DFT results

We ran r²SCAN on tetragonal Mg₃YCa₂ (P4/mmm) and found that its volume per atom is 30.0 Å3/atom.
When cubic BiAu₄Ag (F4̄3m) is calculated with r²SCAN, the mean Bader basin volume V_Bader of Ag is 19.2 Å³, the mean Bader basin volume V_Bader of Au is 19.6 Å³ and the mean Bader basin volume V_Bader of Bi is 23.7 Å³.
We ran r²SCAN on hexagonal Zn₂Ag₅Mg₂ (P6̄m2) and found that its shortest Ag–Zn bond length is 2.63 Å and its shortest Mg–Ag bond length is 2.63 Å.
We ran r²SCAN on TaV2Sn (P4/mmm) and found that its E_form is -0.11 eV per atom.
We ran r²SCAN on orthorhombic AlFe₄V₃ (Pmmm) and found that its unscreened plasma energy of the conduction electrons is 3.67 eV, its minimum principal-axis bare plasma energy ħω_p,min is 2.98 eV, its lowest bulk plasmon energy is 16.91 eV, its αs (opaque sample) is 42 %, its luminous transmittance of a 10 nm thick film is 25 % and its width of the hyperbolic frequency range is 0.00 eV.
When rhombohedral Pt₃Ni (R3̄m) is calculated with r²SCAN, the Ni 3d PDOS at EF (states/eV/Ni atom) is 0.33 and the Pt 5d PDOS at EF (states/eV/Pt atom) is 0.82.
We ran r²SCAN on TaRhIrGa (I-4m2) and found that its modulus of rigidity (G) is 93.9 GPa, its Young's modulus of elasticity is 251 GPa, its Poisson's ratio is 0.34, its mass per unit volume is 15.3 g/cm3, its K is 260 GPa and its elastic anisotropy index Aᵁ is 1.1.
We ran r²SCAN on tetragonal SnMnFe₂ (I4mm) and found that its shortest Fe–Mn bond length is 2.71 Å and its shortest Fe–Sn bond length is 2.74 Å.
We ran r²SCAN on CoRh3Pt12 (P4/mmm) and found that its saturation magnetic polarisation Js is 0.43 T and its P(EF) is -9 %.
When hexagonal InBa₃B₉O₁₈ (P6₃/m) is calculated with r²SCAN, the DOS effective mass md* of the conduction band is 0.65 m_e, the Nc at 300 K is 1.3e+19 cm⁻³, the gap to the next-higher conduction band is 0.34 eV, the hole effective mass mh* is 4.5 m_e, the m*_DOS,h is 9.0 m_e and the NV (300 K) is 6.8e+20 cm⁻³.
When CuAu6Ge (I4/mmm) is calculated with r²SCAN, the Vzz at the Cu nucleus is -1.92 ×10²¹ V/m², the copper electric field gradient (EFG) asymmetry parameter is 0.00, the absolute value of eQV_zz/h at the copper nucleus is 10.2 MHz, the Cu NQR frequency ν_NQR (highest line) is 5.12 MHz, the Vzz at the Ge nucleus is 1.00 ×10²¹ V/m² and the germanium electric field gradient (EFG) asymmetry parameter is 0.00.
We ran r²SCAN+U on monoclinic MnSr₂O₄ (P2₁/c) and found that its hole mass 10° off the a-axis is 16 m_e, its effective hole mass along a direction tilted 10° from the normal to the a–b plane is 19 m_e and its hole effective mass along the b axis is 23 m_e.
When K2Pt(PO4)2 (P-3) is calculated with r²SCAN, the shortest P–O bond length is 1.52 Å, the shortest Pt–O bond length is 2.00 Å and the shortest K–O bond length is 2.68 Å.
When tetragonal HfRb₂I₄Br₂ (I4/mmm) is calculated with r²SCAN+rVV10, the mean Bader basin volume V_Bader of Rb is 30.8 Å³, the mean Bader basin volume V_Bader of Hf is 13.3 Å³, the mean Bader basin volume V_Bader of I is 49.1 Å³ and the mean Bader basin volume V_Bader of Br is 39.2 Å³.
We ran r²SCAN on monoclinic AlRh₂Ca₂ (C2/c) and found that its E_form is -0.67 eV per atom.
When monoclinic CrMn₂O₅ (P2/c) is calculated with r²SCAN+U, the second-order elastic constant C46 is 3.9 GPa.
When orthorhombic CuHoCaS₃ (Cmcm) is calculated with r²SCAN, the DOS effective mass md* of the conduction band is 0.85 m_e, the Nc at 300 K is 2e+19 cm⁻³, the gap to the next-higher conduction band is 0.39 eV, the hole effective mass mh* is 1.2 m_e, the m*_DOS,h is 1.7 m_e and the NV (300 K) is 5.5e+19 cm⁻³.
When monoclinic Ga₂Li₂Te₃Se (C2) is calculated with r²SCAN+rVV10 shifted to the HSE06 gap, the calculated onset–gap separation (E_onset − E_gap) is 0.14 eV, the direct optical absorption onset E_onset at 10 μm⁻¹ is 3.02 eV, the direct absorption coefficient at 589 nm is 0.00 per μm and the maximum theoretical PV efficiency for a 0.5-micrometer-thick absorber (direct absorption only) is 7.2 %.
When trirutile-type MnSb₂O₆ is calculated with r²SCAN+U, the conduction-band effective mass is 0.30 m_e.
We ran r²SCAN on Ti2TaPt (Ama2) and found that its Drude plasma energy ħΩ_p is 3.32 eV, its root mean square (RMS) electron velocity on the Fermi surface is 3.12 ×10⁵ m/s, its product of resistivity and mean free path is 14.7 ×10⁻¹⁶ Ω m², its minimum plasma energy ħω_p is 3.15 eV, its maximum plasma energy ħω_p is 3.56 eV and its resistivity scaling figure of merit ρλ for the best axis is 12.6 ×10⁻¹⁶ Ω m².
When C18H24CuN6O6 (P-1) is calculated with r²SCAN+rVV10, the saturation magnetic polarisation Js is 0.024 T.
When SrMgSnSe4 (Fdd2) is calculated with r²SCAN+rVV10, the DOS effective mass md* of the conduction band is 1.4 m_e, the Nc at 300 K is 4e+19 cm⁻³, the gap to the next-higher conduction band is 0.00 eV, the hole effective mass mh* is 1.3 m_e, the m*_DOS,h is 2.4 m_e and the NV (300 K) is 9.6e+19 cm⁻³.
We ran r²SCAN on monoclinic AuLa₃C (C2/m) and found that its E_form is -0.46 eV per atom.
We ran r²SCAN shifted to the HSE06 gap on BaNiPaS3 (Cmcm) and found that its calculated onset–gap separation (E_onset − E_gap) is 0.01 eV, its direct optical absorption onset E_onset at 10 μm⁻¹ is 0.93 eV, its direct absorption coefficient at 589 nm is 35 per μm and its maximum theoretical PV efficiency for a 0.5-micrometer-thick absorber (direct absorption only) is 18.5 %.